Simulation summary

compound & symmetry & case & functional & result \\
\hline
AlBNAs & R3m & -3% biaxial strain in the (11-20) plane, other dimensions held & PET-OMAD-S (machine-learned potential) & total energy per atom referenced to zero strain 26.96 meV per atom; direction-averaged in-plane stress σip (positive for tension) -12.59 GPa \\
B₂NP & P4̄m2, tetragonal & (001) in-plane biaxial strain of +2% & PET-OMat-S (machine-learned potential) & total energy per atom referenced to zero strain 10.70 meV per atom; direction-averaged in-plane stress σip (positive for tension) 9.604 GPa \\
Zn₂Mg₂SeTe₃ & R3m, rhombohedral & under uniaxial strain of +1% in the [112̄0] direction & r2SCAN & total energy per atom referenced to zero strain 0.498 meV per atom; σ_uniaxial (tensile > 0) 0.541 GPa \\
TlSe-type InGaTe₂ & I4/mcm, tetragonal & +2% (110) biaxial strain, out-of-plane dimension fixed & PET-MAD-S 1.6 (machine-learned potential) & total energy per atom referenced to zero strain 4.226 meV per atom; direction-averaged in-plane stress σip (positive for tension) 1.037 GPa \\